First-principles data

Compound; Space group; Method; Result
sodium palladium neptunium sulfide (Na2Pd2NpS4); C2/m; DFT (r2SCAN); N(E_F) with SOC 0.33 per eV per atom
CoIr3Ga4 intermetallic; I4/mmm; DFT (r2SCAN); N(E_F) with SOC 0.26 per eV per atom
silver gold germanide (Ag2Au3Ge); Cmmm; DFT (r2SCAN); N(E_F) with SOC 0.31 per eV per atom
mercury chromium iridium oxide (HgCrIrO6); C2; DFT (r2SCAN); N(E_F) with SOC 0.17 per eV per atom
YPtCuAl2 intermetallic; I4mm; DFT (r2SCAN); "N(E_F) with SOC 0.51 per eV per atom; E_coh with spin-orbit coupling 4.88 eV/atom"
barium strontium platinum boride (BaSrPt8B2); P6/mmm; DFT (r2SCAN); N(E_F) with SOC 0.40 per eV per atom
CrMn2Pt9 intermetallic; P4/mmm; DFT (r2SCAN); "N(E_F) with SOC 0.97 per eV per atom; E_coh with spin-orbit coupling 5.12 eV/atom"
V3W6Cr2 intermetallic; C2/m; DFT (r2SCAN); "N(E_F) with SOC 0.45 per eV per atom; E_coh with spin-orbit coupling 6.04 eV/atom"